PtSeTe [P3m1]
functional: DFT (LDA)
density of states N(E) averaged over approximately E_F ± 0.4 eV: 0.367 states/eV per atom

LaOH [F-43m], neutral O vacancy, 24-atom cell
functional: DD-RSH-CAM
theoretical largest eigenvalue gap in the neighborhood of the Fermi level: 3.501 eV
theoretical ε(lowest unoccupied) − ε(highest occupied): 0.650 eV

(100) ordered Sr₀.₅Ca₀.₅TiO₃ surface [I4̄2m], thickness t = 10.8 Å
functional: DFT-PBEsol
theoretical E_g: 2.61 eV

(100) CaPt₂GeSi surface [P4/nmm], thickness t = 10.6 Å
functional: DFT-r2SCAN
surface energy: 0.93 J m-2